Calculated properties

DFT (r2SCAN) gives Ta₂W₄Mo (space group R3̄m) (+1.6% strain along [0001], no Poisson relaxation) a mean nearest-neighbour (NN) spacing of 2.742 Å, a shortest Mo–X distance (X in the first shell) of 2.764 Å and a maximum distance from Mo to its first-shell neighbors of 2.802 Å.
DFT (r2SCAN) predicts that W₃Al₅ (space group Pmmm) (at the lattice parameters of Nb₃Al₅) has a mean nearest-neighbour (NN) spacing of 2.791 Å and an average nearest-neighbor distance at the 12-coordinate W site of 2.843 Å.
DFT (r2SCAN) gives TaNb2Mn (space group Immm) (on the lattice of HfNb2Mn) a mean nearest-neighbour (NN) spacing of 2.744 Å and an average nearest-neighbor distance at the 14-coordinate Ta site of 2.990 Å.
DFT (r2SCAN) gives HfVCN (space group P-6m2) (on the lattice of HfNbCN) a mean nearest-neighbour (NN) spacing of 2.213 Å and an average nearest-neighbor distance at the 6-coordinate V site of 2.191 Å.
DFT (r2SCAN) gives Ta₄InGeN₂ (space group P6̄m2) (at the lattice parameters of V₄InGeN₂) a mean nearest-neighbour (NN) spacing of 2.223 Å and an average nearest-neighbor distance at the 3-coordinate Ta site of 2.083 Å.
hybrid DFT (HSE06) gives tetragonal silver indium selenide (+1.5% biaxial strain in (110), no Poisson relaxation) a mean nearest-neighbour (NN) spacing of 2.642 Å, a shortest Ag–X distance (X in the first shell) of 2.704 Å and a maximum distance from Ag to its first-shell neighbors of 2.713 Å.
DFT (PBEsol) gives CaSnS₂ (space group P2₁/m) (at the lattice parameters of SrSnS₂) a mean nearest-neighbour (NN) spacing of 2.766 Å and an average nearest-neighbor distance at the 6-coordinate Ca site of 2.911 Å.
DFT (r2SCAN) gives Y₂CN₂O₂ (space group P3̄m1) (+3% biaxial strain in (0001), no Poisson relaxation) a mean nearest-neighbour (NN) spacing of 1.832 Å, a shortest C–X distance (X in the first shell) of 1.234 Å and a maximum distance from C to its first-shell neighbors of 1.234 Å.
DFT (r2SCAN) predicts that Lu₃Y₂GaN₆ (space group P6̄m2) (at the lattice parameters of Sc₃Y₂GaN₆) has a mean nearest-neighbour (NN) spacing of 2.158 Å and an average nearest-neighbor distance at the 5-coordinate Lu site of 2.235 Å.
r2SCAN+D3(BJ) predicts that 2H-tantalum disulfide (+3% strain along [112̄0], no Poisson relaxation) has a mean nearest-neighbour (NN) spacing of 2.464 Å, a shortest S–X distance (X in the first shell) of 2.464 Å and a maximum distance from S to its first-shell neighbors of 2.487 Å.
DFT (r2SCAN) predicts that TaNiCu4 (space group F-43m) (on the lattice of TaPtCu4) has a mean nearest-neighbour (NN) spacing of 2.515 Å and an average nearest-neighbor distance at the 16-coordinate Ni site of 2.825 Å.
DFT (r2SCAN) gives Y₄PAsBi₂ (space group P2/m) (at the lattice parameters of Sc₄PAsBi₂) a mean nearest-neighbour (NN) spacing of 2.792 Å and an average nearest-neighbor distance at the 6-coordinate Y site of 2.852 Å.
DFT (r2SCAN) predicts that CuSn2 (space group Fm-3m) (on the lattice of PdSn2) has a mean nearest-neighbour (NN) spacing of 2.806 Å and an average nearest-neighbor distance at the 8-coordinate Cu site of 2.806 Å.
DFT (r2SCAN) gives Lu₂ScInO (space group P4/mmm) (at the lattice parameters of Y₂ScInO) a mean nearest-neighbour (NN) spacing of 2.499 Å and an average nearest-neighbor distance at the 2-coordinate Lu site of 2.402 Å.
DFT (PBEsol) predicts that YRh (space group Pm3̄m) (at the lattice parameters of ScRh) has a mean nearest-neighbour (NN) spacing of 2.761 Å and an average nearest-neighbor distance at the 8-coordinate Y site of 2.761 Å.
r2SCAN+rVV10 predicts that VWSe₂Te₂ (space group P3m1) (at the lattice parameters of TaWSe₂Te₂) has a mean nearest-neighbour (NN) spacing of 2.594 Å and an average nearest-neighbor distance at the 6-coordinate V site of 2.607 Å.